DFT-r2SCAN run on MoRu(11-20) surface (space group P-6m2), 6.8 Å thin film finished: calculated band gap = 0.00 eV [experiment: bulk Mo0.5Ru0.5 (alloy): band gap = 0 eV (a metal, no gap)]
DFT-PBEsol run on GaAlN2(110) surface (space group P4/mmm), 10.4 Å thin film finished: calculated band gap = 0.67 eV
PBE0@PBE run on LiPS3 (space group C2/m) finished: calculated band gap = 3.57 eV
DFT-PBE run on HfGeZr2O8 (space group P-42m) finished: calculated band gap = 3.82 eV